Simulation summary

WC gives Mn2SnS4 in Cmmm (-1.2% biaxial strain in the (001) plane) a net magnetic moment μ of 0.00 μB per atom. DFT-PBE predicts that MgPbSSe in R3m, rhombohedral (-0.8% isotropic strain within the (11-20) plane) has a mean atomic volume of 23.6 Å³ per atom.